Calculated properties

Task: estimate the r2SCAN result for pyrite-type osmium ditelluride.
Answer: imaginary part of the dielectric constant due to interband transitions at 3 eV 17 and imaginary part of the dielectric constant due to interband transitions at 5 eV 17

Q: What does r2SCAN give for Hf2SiZn (P21/m)?
A: The mean net atomic charge of Hf from Bader analysis is 1.41 e, the mean net atomic charge of Zn from Bader analysis is -1.19 e and the mean net atomic charge of Si from Bader analysis is -1.62 e.